Simulation summary

formula & space group & case & method & remark & principal ¹³C hyperfine coupling constant of smallest magnitude [MHz] & intermediate-magnitude principal value of the ¹³C hyperfine tensor [MHz] & largest-magnitude principal value of the ¹³C hyperfine tensor [MHz] & core polarisation term of the ¹³C isotropic HFCC [MHz] \\
\hline
4H-SiC & #186 & silicon interstitial, 4H polytype, charge -1, spin 1/2, about C1 symmetry, nucleus: C with 4 Si at 1.79 to 1.94 Å, 1.85 Å from the atom with the most spin & HSE & this charge is never the stable one & 13.0 & 13.2 & 24.2 & -2.59 \\